r²SCAN+rVV10 gives AgIn3P2Te2 in P-4m2 a cell volume per atom of 29.2 Å3/atom.
DFT (r2SCAN) predicts that CaAl2Se2S2 in No. 66 (600 K) has a cubic force at classical thermal amplitudes (% of harmonic) of 23, a Γ_4ph as a percentage of Γ_total for heat-carrying phonons of 22 and an off-diagonal contribution to lattice thermal conductivity in percent of 24.
r²SCAN+SOC predicts that conduction-band electrons in Ga2TiO5 in No. 15 has a thermopower at 900 K for a doping level of 1e+18 cm⁻³ of -729 uV/K, a thermopower at 900 K for a doping level of 1e+19 cm⁻³ of -531 uV/K, a thermopower at 900 K for a doping level of 1e+20 cm⁻³ of -332 uV/K and a thermopower at 900 K for a doping level of 1e+21 cm⁻³ of -137 uV/K.
r²SCAN+SOC gives conduction-band electrons in Ba2CaSnTe4 in No. 10 a thermopower at 300 K for a doping level of 1e+18 cm⁻³ of -494 uV/K, a thermopower at 300 K for a doping level of 1e+19 cm⁻³ of -300 uV/K, a thermopower at 300 K for a doping level of 1e+20 cm⁻³ of -128 uV/K and a thermopower at 300 K for a doping level of 1e+21 cm⁻³ of -37 uV/K.
PBEsol+SOC gives Ca2IrAl3 in P63/mmc an rms electron speed at EF of 0.36 ×10⁶ m/s, a logarithmic average phonon frequency ω_log of 21 meV, a root-mean-square phonon energy ħω_2 weighted by electron–phonon coupling of 25 meV, an electron-phonon coupling constant λ times mean square phonon energy of 220 meV², a phonon energy ħω where cumulative λ(ω) reaches λ/2 of 22 meV and a high-energy cut-off of the phonon spectrum of 49 meV.
r²SCAN+rVV10 gives CuMnIn2Te4 in No. 121 (remark: without LO-TO splitting) a highest phonon wavenumber at q = 0 (without LO–TO splitting) of 191 cm^-1.
r²SCAN+rVV10 and r²SCAN gives ZnIn2SeS3 in No. 1 (remark: signs depend on the cell's orientation) a piezoelectric tensor component e11 of -0.02 C/m², a piezoelectric tensor component e12 of -0.02 C/m², a piezoelectric tensor component e13 of -0.02 C/m², a piezoelectric tensor component e14 of 0.22 C/m², a piezoelectric tensor component e15 of -0.05 C/m² and a piezoelectric tensor component e16 of 0.00 C/m².
HSE06+SOC gives holes in alpha-BeI2 in Ibam a maximum PF/τ at 300 K with a Seebeck coefficient of at least 100 μV/K in magnitude of 5.1 ×10¹⁰ W/(m K² s).